Computed values

SevenNet-0 (machine-learned potential) predicts that cubic SnCuCo2 in Fm-3m, No. 225 has a formation energy of 0.05 eV/atom. r2SCAN+D3(BJ) gives Hf3Br2Cl4 in P3m1 a formation energy of -1.73 eV/atom. WC predicts that tetragonal Ti2CaSrN4 in P4mm, No. 99 (remark: doubtful: it includes the strain energy of another functional's geometry) has a formation energy of -1.76 eV/atom. MACE-MPA-0 (machine-learned potential) predicts that orthorhombic FeCu2GeSe4 in Pmn2_1, No. 31 (remark: not the ground state) has a formation energy of -0.22 eV/atom.